Calculated properties

PBEsol predicts that CsLuSTe (space group R3m, no. 160) has a V/N of 31.2 A^3/atom. HSE06 gives C5Si4Ta (space group P3m1, no. 156) a N(E) within ~0.2 eV of EF of 0.226 states/eV per atom. Experimentally, unstrained SeZn (F-43m) has a band gap of 2.6 eV (0 K). GW (G₀W₀@HSE06) predicts that zinc-blende SeZn (+3% uniaxial strain along [001], other dimensions held) has a calculated band gap Eg of 2.74 eV. r²SCAN gives Cl3Cs2ISn (space group I4mm, no. 107) a D_calc of 3.541 g/cc, a mean nearest-neighbour distance of 3.107 Å, a lattice constant a of 5.585 Å, a lattice parameter c of 18.58 Å and a mean Sn-site bond distance (CN = 5) of 2.768 Å. HISS gives Co8N (space group Fm-3m, no. 225) (on the lattice of Mn8N) (remark: doubtful: the cell isn't fully relaxed) a magnetic moment per atom of 2.25 μ_B/atom. PBEsol gives AlIrTiZn (space group F-43m, no. 216) a V/N of 14.1 A^3/atom. r²SCAN predicts that K2NaI3 (space group Immm) has a hole effective mass (harmonic mean over directions) of 1.052 m₀. r²SCAN gives HfO4Sn (space group Pmn21, no. 31) (remark: without LO-TO splitting) a highest phonon wavenumber at q = 0 (without LO–TO splitting) of 788 cm-1. PBEsol+DMFT gives HfMgNiZn (space group F-43m, no. 216) a largest lasting magnetic moment of any d shell in the paramagnetic regime of 0.074 μB, a max. instantaneous d moment of 0.994 μB and a quasi-particle mass in units of the bare band mass of 1.143. HSE06 predicts that CrF6 (space group R-3) (at 4 GPa) has a calculated band gap Eg of 3.26 eV. PBEsol gives Fe2Pt3 (space group I4/mmm) a V/N of 13.8 A^3/atom. SCAN gives MoNb2P5Ta2 (space group P-6m2, no. 187) (remark: doubtful: it includes the strain energy of another functional's geometry) an enthalpy of formation of -0.93 eV/atom. LDA gives AgInSeTe (space group R-3m, no. 166) (remark: doubtful: it includes the strain energy of another functional's geometry) an enthalpy of formation of -0.19 eV/atom. r²SCAN predicts that O4TaY (space group I41/amd, no. 141) has an orientation-averaged phonon thermal conductivity at 300 K of 3.275 W/(m K), a lattice thermal conductivity perpendicular to the c axis at 300 K of 3.172 W/(m K), a c-axis κ_lat at 300 K of 3.482 W/(m K) and a Tr(κL)/3 at 300 K with zero isotopic mass variance of 3.276 W/(m K). r²SCAN predicts that Hf2NbAg (space group P4/mmm) has a bulk resistivity at room temperature of 31.7 μΩ cm. optB86b-vdW gives GaSb2ScTe6 (space group R3m, no. 160) (remark: doubtful) a N(E) within ~0.2 eV of EF of 0.313 states/eV per atom.